PBEsol run on Nb₂S₅ (C2/c, monoclinic) finished: bulk modulus = 55 GPa
SevenNet-l3i5 (machine-learned potential) run on Cs₅HF₄ (C2/m, monoclinic) finished: bulk modulus = 15 GPa
PBEsol run on Mg₄As₂O (I4/mmm, tetragonal) finished: bulk modulus = 80 GPa
r2SCAN run on Cu2ZrP2 (P-3m1) finished: bulk modulus = 139 GPa
PBEsol run on BaSrFeTaO₆ (F4̄3m, cubic) (remark: not the ground state) finished: bulk modulus = 159 GPa
MACE-MPA-0 (machine-learned potential) run on Sc6Ga2O (Fm-3m) finished: bulk modulus = 78 GPa
HSE06+D3(BJ) run on Ga₂I₃Br (C2, monoclinic) finished: bulk modulus = 12 GPa
MACE-MPA-0 (machine-learned potential) run on NbIrPb (F4̄3m, cubic) finished: bulk modulus = 160 GPa
HSE06 run on Zr₂WIn (P4/mmm, tetragonal) finished: bulk modulus = 131 GPa
PBEsol run on Y₅ScN₆ (C2/m, monoclinic) finished: bulk modulus = 176 GPa
LDA run on RuCuAl₂ (Fm3̄m, cubic) finished: bulk modulus = 186 GPa
MACE-MPA-0 (machine-learned potential) run on Ti₃Cu₄Ga₂ (P6̄2m, hexagonal) finished: bulk modulus = 130 GPa